{"formula": "FeAl6Si2", "sg": "P-62m", "case": "(10-10) surface, 5.8 Å film", "xc": "HSE", "remark": "doubtful: it includes the strain energy of another functional's geometry", "surface energy per unit area [J m-2]": 0.75}
{"formula": "IrCaNaH6", "sg": "F-43m", "case": "neutral Ir monovacancy, cell size N_atoms = 72", "xc": "HSE", "remark": "doubtful", "theoretical max. energy gap near EF [eV]": 3.635, "total spin moment per cell [μ_B]": 0.500, "largest on-site spin moment [μ_B]": 0.014}
{"formula": "TiNi2Si3", "sg": "I4/mmm", "case": "Cu substituting for Ni (5-fold site), 1 in 16", "xc": "r²SCAN", "ΔE_sub [eV]": 1.54}
{"formula": "Ti4C3Bi", "sg": "R-3m", "case": "(11-20) facet, t_film = 7.9 Å", "xc": "r²SCAN", "surface energy per unit area [J m-2]": 2.27}
{"formula": "ZrPS", "sg": "P4/nmm", "xc": "OFR2", "DOS within ~0.2 eV of EF [states/eV per atom]": 0.318}
{"formula": "PdLa2As", "sg": "Cmcm", "case": "(001) facet, t_film = 6.5 Å", "xc": "r²SCAN", "average nearest-neighbor distance ⟨dNN⟩ [angstrom]": 2.902, "z_max − z_min of the slab's atomic positions [angstrom]": 4.458, "shortest nearest-neighbor distance [angstrom]": 2.825}
{"formula": "BiNbMg14", "sg": "P-6m2", "case": "neutral Mg monovacancy (next to 10 Mg and 2 Nb), cell size N_atoms = 48", "xc": "r²SCAN", "average displacement of first-nearest-neighbor atoms away from the defect site [angstrom]": -0.035, "largest displacement of a host atom [angstrom]": 0.168}
{"formula": "MgSc2HfN4", "sg": "P2/m", "case": "neutral Hf vacancy, 32-atom cell", "xc": "GGA-PBEsol", "DOS within ~0.4 eV of EF [states/eV per atom]": 0.406}
{"formula": "RuSeTe", "sg": "P213", "case": "(001) facet, t_film = 12.3 Å", "xc": "r²SCAN", "theoretical minimum vertical band gap [eV]": 0.785}
{"formula": "SrMgGa4", "sg": "P-6m2", "case": "(11-20) surface, 4.4 Å film", "xc": "HSE", "remark": "doubtful", "DOS within ~0.2 eV of EF [states/eV per atom]": 0.470}
{"formula": "TaSn2S4Se2", "case": "Te substituting for S (next to 3 Sn) in a sheet, 1 in 12", "xc": "HSE", "remark": "doubtful: it includes the strain energy of another functional's geometry", "ΔE_sub [eV]": 0.57}
{"formula": "Sn3Ag7Pd5Sb", "sg": "Pm", "xc": "SOGGA", "DOS within ~0.4 eV of EF [states/eV per atom]": 0.390}
{"formula": "Ir2LaMgGe2", "sg": "P-3m1", "case": "(10-10) facet, t_film = 15.0 Å", "xc": "rMS-RPBEl", "DOS within ~0.2 eV of EF [states/eV per atom]": 0.528}
{"formula": "Rh5Sc2B2Ge", "sg": "P4/mbm", "case": "Ta-on-Sc substitution, sublattice concentration 1/8", "xc": "PET-OMat-S (machine-learned potential)", "ΔE_sub [eV]": 1.78}
{"formula": "Cr7MnW4Ge2Si2", "sg": "Fmm2", "xc": "MACE-MPA-0 (machine-learned potential)", "bulk modulus K [GPa]": 168}
{"formula": "CdI2-type SiS2", "sg": "P-3m1", "case": "Se-on-S substitution, dopant: Se, 5.56%", "xc": "M11", "theoretical max. energy gap near EF [eV]": 6.384, "theoretical energy gap between occupied and unoccupied states [eV]": 6.384}
{"formula": "Ra2TlTaO6", "sg": "Fm-3m", "xc": "r²SCAN+D3(BJ)", "effective mass of electrons [m0]": 0.34}
{"formula": "AlSr3O4H", "sg": "I4/mcm", "xc": "B1WC", "theoretical max. energy gap near EF [eV]": 5.841, "theoretical energy gap between occupied and unoccupied states [eV]": 5.841}
{"formula": "Rh2SmB2C", "sg": "I4/mmm", "xc": "PBEsol+DMFT", "remark": "4f levels left out", "theoretical energy gap [eV]": 0.00}
{"formula": "PdZn8", "sg": "I4/mmm", "case": "(100) surface, 8.1 Å film", "xc": "BEEF-vdW", "work function φ [eV]": 4.15}
{"formula": "Ti3Ag4", "sg": "I4/mmm", "case": "neutral Ti vacancy (next to 6 Ag and 8 Ti), 35-atom cell", "xc": "r²SCAN", "remark": "doubtful", "DOS within ~0.4 eV of EF [states/eV per atom]": 0.641, "spin polarization P close to the Fermi level [%]": 9.94, "total spin moment per cell [μ_B]": 7.914, "largest on-site spin moment [μ_B]": 0.867}
{"formula": "infinite-layer CuSrO2", "case": "Re-on-Sr substitution, sublattice concentration 1/8", "xc": "r²SCAN", "remark": "doubtful", "total spin moment per cell [μ_B]": 2.94}
{"formula": "Cu2Ni9Cr", "sg": "P4/mmm", "case": "neutral antisite Cu on the Ni sublattice (site 1 of 4), cell size N_atoms = 48", "xc": "BEEF-vdW", "DOS within ~0.4 eV of EF [states/eV per atom]": 1.331, "spin polarization P close to the Fermi level [%]": -17.63, "total spin moment per cell [μ_B]": 19.45, "largest on-site spin moment [μ_B]": 1.790}
{"formula": "SnSTe", "sg": "R3m", "case": "Pb substituting for Sn (3-fold site), 1 in 8", "xc": "GGA-PBEsol", "ΔE_sub [eV]": 0.42}
{"formula": "Fe2USi2", "sg": "I4/mmm", "case": "(100) facet, t_film = 7.8 Å", "xc": "LDA", "remark": "doubtful: it includes the strain energy of another functional's geometry", "surface energy per unit area [J m-2]": 2.68}
{"formula": "AlZn7", "sg": "P-6m2", "case": "In-on-Zn substitution (site 3 of 3), sublattice concentration 1/21", "xc": "mTASK", "DOS within ~0.4 eV of EF [states/eV per atom]": 0.216}
{"formula": "Sr4SSe3", "sg": "P2/c", "case": "neutral Sr monovacancy (next to 2 S and 4 Se), cell size N_atoms = 32", "xc": "HSE", "remark": "doubtful: the moment doesn't fit the electron count, so bands are partly filled on this k-mesh", "theoretical max. energy gap near EF [eV]": 2.963, "theoretical energy gap between occupied and unoccupied states [eV]": 0.000, "total spin moment per cell [μ_B]": 0.500, "largest on-site spin moment [μ_B]": 0.281}
{"formula": "Pb4STe3", "sg": "C2/m", "case": "(100) facet, t_film = 14.5 Å", "xc": "GGA-PBEsol", "EA [eV]": 4.22}
{"formula": "La2BaO4", "sg": "Fd-3m", "case": "Rb-on-Ba substitution, sublattice concentration 1/4", "xc": "GGA-PBEsol", "remark": "doubtful: the moment doesn't fit the electron count, so bands are partly filled on this k-mesh", "total spin moment per cell [μ_B]": 0.663, "largest on-site spin moment [μ_B]": 0.077}
{"formula": "InCo2FeN", "sg": "P2/m", "case": "Cr-on-Co substitution, sublattice concentration 1/12", "xc": "r²SCAN", "ΔE_sub [eV]": -0.07}
{"formula": "Co2Rh", "sg": "Fd-3m", "case": "Ir-on-Rh substitution, sublattice concentration 1/8", "xc": "GGA-PBEsol", "remark": "doubtful: the average over energy may be far from the value at the Fermi level itself, and can even change the other way", "spin polarization P close to the Fermi level [%]": -63.70}
{"formula": "Pt4Fe3Ti2", "sg": "C2/m", "case": "(001) facet, t_film = 7.7 Å", "xc": "HISS", "remark": "doubtful: it includes the strain energy of another functional's geometry", "surface energy per unit area [J m-2]": 1.82}